Computed values

Q: What does DD-PBE0 on HSE06 geometries give for N_O–N_O in InGaZnO4 in P2/m (Ga and Zn ordered in rows, charge -1, spin 1/2, on the O site with 2 Ga and 2 Zn at a mean 2.03 Å and the O site with 2 Ga and 2 Zn at a mean 2.03 Å, about C1 symmetry, nucleus: Ga with 4 O at 1.87 to 2.19 Å and 1 N at 1.91 Å, 1.91 Å from the atom with the most spin)?
A: The ⁶⁹Ga nuclear quadrupole coupling eQV_zz/h is -21.9 MHz and the net spin within the atom's Voronoi cell is -0.006 electrons.